{"compound": "wurtzite GaN", "space_group": "P6_3mc", "system": "Si at the N position, net spin 1 μB at charge 0 and 0 μB at charge -1", "method": "HSE06 + one-dimensional multiphonon theory", "remark": "other routes probably dominate; such values missed their lab check badly, and real capture can be far faster", "direct nonradiative multiphonon electron capture cross section at T = 300 K, initial charge state 0 [cm²]": 3.4e-22, "direct nonradiative multiphonon electron capture cross section at T = 150 K, initial charge state 0 [cm²]": 1.3e-22, "direct nonradiative multiphonon electron capture cross section at T = 450 K, initial charge state 0 [cm²]": 1e-21, "electron capture coefficient Cn at 300 K by direct multiphonon capture, initial charge state 0 [cm³/s]": 8.8e-15, "Eσ for electron capture near 300 K, initial charge state q = 0 [eV]": 0.06}
{"compound": "InGaZnO4", "space_group": "P2/m", "system": "Pt on Ga's site, with its cations ordered, net spin 1 μB at charge 0 and 0 μB at charge -1", "method": "HSE06 + one-dimensional multiphonon theory", "remark": "such values missed their lab check badly, and real capture can be far faster", "direct nonradiative multiphonon electron capture cross section at T = 300 K, initial charge state 0 [cm²]": 1.1e-15, "direct nonradiative multiphonon electron capture cross section at T = 150 K, initial charge state 0 [cm²]": 4.4e-16, "direct nonradiative multiphonon electron capture cross section at T = 450 K, initial charge state 0 [cm²]": 1.6e-15, "electron capture coefficient Cn at 300 K by direct multiphonon capture, initial charge state 0 [cm³/s]": 2.5e-08, "Eσ for electron capture near 300 K, initial charge state q = 0 [eV]": 0.03}